1. a-Al2O3 slab with 7.2 surface OH per nm², reaction Mo(cht)(CO)3 → Mo(cht)(CO)2* + CO (Mo(cht)(CO)3 = tricarbonyl(cycloheptatriene)molybdenum) at a full inhibitor layer of acetic acid (bound by AcOH + OH* → C2H3O2* + H2O; 5.4 per nm²), 1.11 nm² supercell: rev-vdW-DF2//r2SCAN+rVV10 (remark: not checked against measurements; a surface atom is drawn up, over an unknown barrier; from a constrained structure, not a true saddle; one patch of a glass that a learned potential made; the reference layer relaxed to a lower form; the slab has a lower form) apparent barrier (transition state vs. separated reactants) 3.20 eV, ETS − EIS, with the adsorbed state as initial state (IS) 3.79 eV, shift of the transition-state energy by the inhibitor, inhibited less uninhibited surface, each at its best site 2.77 eV
2. amorphous In-Ga-Zn oxide (In:Ga:Zn = 2:1:2), 14 Ga atoms, defect-free, quenched sample 3: LAK on r2SCAN geometries (remark: such values missed their lab check; a learned potential made the glass) average absolute nuclear quadrupole coupling constant C_Q of ⁷¹Ga across all sites 16.0 MHz, mean absolute ⁷¹Ga quadrupolar coupling constant C_Q over the 10 sites coordinated by 4 O atoms 17.7 MHz, mean absolute ⁷¹Ga quadrupolar coupling constant C_Q over the 4 sites coordinated by 5 O atoms 11.6 MHz
3. unimolecular gas-phase decomposition of MnBr(CO)4 to MnBr(CO)3 + CO: ωB97M-V//ωB97X-D3(BJ) (remark: not checked against measurements) D_0 0.95 eV
4. the transition state of the gas-phase ligand exchange Ir(EtCp)(cod) + Al(CH3)3 → Ir(CH3)(cod) + Al(EtCp)(CH3)2, singlet path, step 1 of 2; cod: 1,5-cyclooctadiene: ωB97X-D3(BJ) separation of the aluminum and carbon atoms between which the reaction forms a bond 2.29 Å, Mayer bond order of the Al–C bond formed in the reaction 0.44
5. gas-phase reaction HCl + Si(OCH3)(OSiH3)3 → Si(OH)(OSiH3)3 + CH3Cl, second reactant: a molecular model of a methoxy group; surface modeled: silica: ωB97M-V//ωB97X-D3(BJ) Eckart tunneling coefficient of the highest-lying transition state at 100 °C 1.3, Eckart tunneling coefficient of the highest-lying transition state at 200 °C 1.1, Eckart tunneling coefficient of the highest-lying transition state at 300 °C 1.1, Eckart tunneling coefficient of the highest-lying transition state at 400 °C 1.1
6. monoclinic HfO2 in P2_1/c, Mg dopant on a Hf site, defect charge -2, conc. 1E20 cm-3, w/o free-carrier scattering, directional avg.: r2SCAN + T-matrix and Boltzmann transport (remark: this method missed its lab check on dopants that give free carriers; the defect's scattering is probably a little low; the host's anharmonic force constants fit less well than usual) lattice thermal conductivity reduction at room temperature 16 %, increase in thermal resistivity at room temperature 15 m K/kW
7. ferroelectric orthorhombic ZrO2, Sc dopant on a Zr site, chemical potentials referenced to the elemental phases: HSE06 (remark: a hybrid suits this metal reservoir poorly; not checked against measurements) formation energy with the Fermi level at midgap 0.75 eV, most stable charge state with the Fermi level at midgap -1 e, defect formation energy ΔHD,q (q = +1, EF = EV) 1.31 eV, defect formation energy ΔHD,q (q = -1, EF = EV) 3.52 eV
8. aqueous-phase reaction of H3PO4, aided by H3O⁺, with the silicon nitride model compound Si(NH2)3-N(SiH3)2 to break the Si–N bond, extra explicit H2O: 3, etchant: 1 mol/L, preassociated, mechanism: associative: r2SCAN-D4/SMD//B3LYP-D4 (remark: this method missed its lab check) relative Gibbs energy of intermediate 4 (adduct, 25 °C, separated reactants taken as zero) -141.8 kJ/mol, free energy of TS5 (3 H transfers) relative to isolated reactants at 25 °C -96.9 kJ/mol, Gibbs free energy of the fifth intermediate (adduct) relative to the separated reactants at 25 °C -117.2 kJ/mol, relative free energy of TS6 (Si-N scission, 25 °C, isolated reactants = 0) -98.7 kJ/mol, ΔG(separated reactants → product complex) at 25 °C -127.1 kJ/mol
9. rutile TiO2 with 1 Ge for Ti in 8 formula units, (101) film clamped to the lattice of RuO2, space group P-1, the ideal rutile cell's axes, single domain at 0 K and fixed strain: PBEsol (remark: the same calculation in r2SCAN+rVV10 missed its lab check; undoped rutile TiO2 comes out much too soft) avg. static dielectric constant κ 137, static out-of-plane permittivity 175, static dielectric constant along a 136, static dielectric constant along b 107, εc(0) 169
10. N2 O1 Si2 in Cmc2_1, pair made of antisite O on the N sublattice and a Si-site vacancy, most favourable atomic arrangement for each defect charge: r2SCAN (remark: not checked against measurements) lowest principal elastic dipole moment at charge +1 and EF = Ev (positive sign: defect expands the lattice) -17.4 eV, intermediate principal value of the elastic dipole tensor (positive = expansive) for charge state +1, Fermi level at the VBM -13.6 eV, largest elastic dipole eigenvalue at charge +1, Fermi energy at the valence-band maximum (positive if the lattice expands) 2.5 eV
11. 1T-HfS2, N dopant on a S site: HSE06 + a hydrogenic model with r2SCAN's band mass (remark: not converged with the cell's size; not checked against measurements) acceptor level (0/−) above Ev 0.03 eV, acceptor level (0/−) below Ec 1.80 eV
12. Mo(110) with adsorbed AlH3: detailed balance with unit sticking on rev-vdW-DF2 (remark: this method missed its lab check on binding energies; some starts fell apart, so it may be short-lived) log10 of the desorption rate constant in s⁻¹ at 200 °C -17.1, log10 of the desorption rate constant in s⁻¹ at 300 °C -11.3, log10 of the desorption rate constant in s⁻¹ at 400 °C -7.3
13. a 6-atom Ru cluster on bare wurtzite ZnO(10-10), lowest form found, unreacted with the surface: HSE06+D3(BJ)//r2SCAN+rVV10 (remark: the same calculation in r2SCAN+rVV10 missed its lab check; rests on an intact structure that is metastable against reacting with the surface; the program warned about an electronic state) per-atom dissociation energy of the supported cluster into isolated adatoms 1.68 eV, reaction energy for dissociation into adsorbed fragments of 4 and 2 atoms 2.72 eV
14. amorphous InGaZnO_x (In/Ga/Zn molar ratio 3/1/2), H atom (of a hydroxyl; nearest O at 0.970 and 2.47 Å; its O has Zn at 2.02 Å (which has 4 O), In at 2.13 Å (5 O), In at 2.38 Å (5 O)) at interstitial H (charge +1; as a hydroxyl; nearest metals Zn at 2.5 Å, In at 2.5 Å, Zn at 2.7 Å, In at 2.8 Å and Ga at 3.5 Å): HSE06 on r2SCAN geometries (remark: such values missed their lab check, which had only other elements; a learned potential made the glass; includes a lasting rearrangement of the glass) C_Q(²H) 0.288 MHz, asymmetry parameter of the nuclear quadrupole interaction 0.05
15. clean W(100), one impact of a neutral 15 eV He atom, target at 0 K, bombarded at normal incidence, line of incidence 1.45 Å from W in the surface plane and 1.35 Å from W 1.5 Å beneath it, depth zero at the highest host atom, negative on the vacuum side: r2SCAN molecular dynamics (remark: one trajectory, not a mean) instantaneous slab kinetic energy (t = 243.2 fs) 2.52 eV
16. zinc-blende Si0.5Ge0.5, pair made of a P dopant on a Ge site and interstitial O, alloy with ordered site occupancies, energetically preferred defect structure taken separately for each charge: r2SCAN (remark: not checked against measurements) lowest principal elastic dipole moment at charge +1 and EF = Ev (positive sign: defect expands the lattice) -0.4 eV, intermediate principal value of the elastic dipole tensor (positive = expansive) for charge state +1, Fermi level at the VBM -0.4 eV, largest elastic dipole eigenvalue at charge +1, Fermi energy at the valence-band maximum (positive if the lattice expands) 12.5 eV
17. reaction Ru(cod)(CO)3(g) + 2 chd(g) → Ru(s) + 10/3 C6H6(g) + 3 CO(g) + 4 H2(g), chd: 1,3-cyclohexadiene, cod: 1,5-cyclooctadiene: ωB97M-V with measured sublimation enthalpies (remark: this method missed its lab check) 298 K reaction enthalpy 0.68 eV
18. aqueous conversion of [WO3F(OH)]²⁻ (distorted trigonal bipyramidal, singlet) to [WO3F(OH)(H2O)]²⁻ (octahedral, singlet), water in the balanced reaction taken as liquid: ωB97M-V/SMD//B3LYP-D4 with no outer waters (remark: not checked against measurements) standard Gibbs energy difference (products − reactants) at 25 °C 20.1 kJ/mol
19. Cl on As's site in free-standing monolayer arsenene (buckled honeycomb): r2SCAN+rVV10 (remark: the same atoms are lower as another defect; such values missed their lab check) acceptor level (0/−) above Ev 1.60 eV, acceptor level (0/−) below Ec 0.31 eV, charge-state transition energy E(0/-1) on the absolute vacuum scale -4.06 eV
20. C in place of one N atom 0.8 Å below the N-terminated ε-TaN(10-11) surface: r2SCAN+rVV10 on rescaled rev-vdW-DF2 geometries (remark: the same calculation in rev-vdW-DF2 missed its lab check on pure metals; reference state: run without spin, though it may be magnetic) solute segregation energy (zero at the corresponding site 4.8 Å deep, negative where this site is more stable) 0.31 eV
21. Si(100)-(2×1), with one Cl on each dimer atom, Hf atom (in C4H12HfO4; bonded to 4 O, and to 2 Cl of the surface) of reacted Hf(OMe)4 (turned into C4H12Cl2HfO4 (with Cl2 from the slab, on Si)), coverage 0.85 per nm²: r2SCAN on r2SCAN+rVV10 geometries (remark: other products may be lower) Bader charge on Hf in the ground state 2.53 e, net Bader charge of the core-ionized hafnium atom, core-hole charge included 2.62 e, screening electrons gained by the adsorbate with the core hole (Bader count, which overstates charge transfer) 0.45
22. reaction GaCl(AsH3)(g) → Ga(AsH3)(g) + Cl(g): B2GP-PLYP-D3(BJ)//ωB97X-D3(BJ) (remark: not checked against measurements) D_0 4.69 eV
23. reaction Al(N(CH3)2)(CH3)2* → Al(N(CH3)2)(CH3)* + CH3* on Al-terminated Al3Ta(110): optB88-vdW//rev-vdW-DF2 (remark: this method puts whole depositions too far uphill) ΔE of reaction with adsorbates at infinite separation 0.15 eV
24. Mg adatom on porous free-standing graphene lacking one six-atom ring, with 6 in-plane N atoms taking the place of the rim atoms, at the site where it adsorbs: r2SCAN+rVV10 (remark: the spin state depends on the k-mesh) Hirshfeld magnetic moment of Mg 0.00 μ_B, total magnetisation 0 μ_B
25. Pd1 Sn3 in Cmce, r2SCAN-optimized geometry with lattice parameters b < c < a: HSE06 areal ballistic conductance for transport normal to the (111) plane 0.397 ×10¹⁵ S/m²
26. gamma-MoNi3, upper face (011), I along [100], single grain, diffuse surfaces (p = 0), lattice parameters with a less than b: r2SCAN + a Boltzmann size-effect model (remark: not checked against measurements; its bulk resistivity comes from a calculation that missed its lab check) resistivity at 295 K for a film thickness of 5 nm 72.6 μΩ cm, resistivity at 295 K for a film thickness of 10 nm 57.4 μΩ cm, resistivity at 295 K for a film thickness of 20 nm 50.2 μΩ cm
27. Rh(111) with adsorbed NHNH: r2SCAN+rVV10//rev-vdW-DF2 (remark: the same calculation in rev-vdW-DF2 missed its lab check; the slab's lower magnetic state isn't used) adsorption energy E_ads (negative = bound) -2.26 eV, formation energy w.r.t. NH3(g) + H2(g) 1.32 eV
28. w-Al0.67Sc0.33N:Ga with Ga at 16.7% of cation sites, (0001) film, -1% biaxial strain, one Al24Sc16Ga8N48 SQS: r2SCAN (remark: the same calculation in r2SCAN+rVV10 missed its lab check) kt² 11.6 %
29. melt-quenched amorphous InGaZnO4 (quench rate 3 K/ps), 24 In atoms, non-defective cell, melt-quench realization 2: r2SCAN (remark: not checked against measurements; a learned potential made the glass) mean In 1s core-level binding-energy shift in the initial-state approximation for the 10 sites bonded to 5 O, with respect to the mean of all In sites 0.08 eV, mean In 1s core-level binding-energy shift in the initial-state approximation for the 11 sites bonded to 6 O, with respect to the mean of all In sites -0.13 eV
30. amorphous In-Ga-Zn oxide (In:Ga:Zn = 3:1:1), O atom (bonded to 2 In and 1 Zn; to 3 In and 1 Zn without the defect; 3.61 Å from the defect) at interstitial H (charge +1; as a hydroxyl; nearest metals In at 2.6 Å, In at 2.7 Å, Zn at 2.9 Å, In at 2.9 Å and In at 3.1 Å): HSE06 on r2SCAN geometries (remark: such values missed their lab check; a learned potential made the glass) ¹⁷O C_Q 2.92 MHz
31. 2H-MoSe2 in P63/mmc, interstitial N: G0W0@r2SCAN + r2SCAN+rVV10 relaxation energies (remark: a lower state may be missing; not converged with the cell's size; not checked against measurements) acceptor level (0/−) above Ev 0.68 eV
32. Si-O bond scission in Si(CH3)(OH)2-OSiH3 (low-k OSG cluster model) by aqueous HF in the presence of HCl, extra explicit H2O: 3, etchant: 1 mol/L, preassociated, mechanism: associative: PBE0-D3(BJ)/SMD//B3LYP-D4 (remark: this method missed its lab check) ΔG(separated reactants → product complex) at 25 °C 0.8 kJ/mol